{"formula": "near-interfacial H_i defect in an a-La₂O₃/a-SiO₂ stack", "case": "5.3 Å into the amorphous La2O3 from interface 2, bonded to 1 O at charge +1, bonded to 3 La at charge -1", "xc": "HSE06", "remark": "one site in one model; a metastable level; the H stays a proton, with its electrons on the stack's own atoms; not converged with the cell's size; this method missed its lab check; includes rebonding", "vertical defect level above the valence band edge of amorphous La₂O₃, charge state 0 to +1 [eV]": 2.63, "relaxation energy after the vertical transition from charge 0 to +1 [eV]": 1.51, "ΔQ (+1/0) [amu^½ Å]": 24.1}
{"formula": "an O vacancy near the interface of amorphous La2O3 on amorphous HfO2", "case": "0.5 Å into the amorphous HfO2 from interface 1, at a site bonded to 2 Hf + 2 La", "xc": "HSE06", "remark": "one site in one model; the glass itself may hold the carrier; this method missed its lab check", "vertical defect level above the valence band edge of amorphous La₂O₃, charge state -1 to -2 [eV]": 5.04, "relaxation energy after the vertical transition from charge -1 to -2 [eV]": 0.64, "vertical defect level above the valence band edge of amorphous La₂O₃, charge state -2 to -1 [eV]": 3.68, "relaxation energy after the vertical transition from charge -2 to -1 [eV]": 0.73, "ΔQ (-1/-2) [amu^½ Å]": 3.8}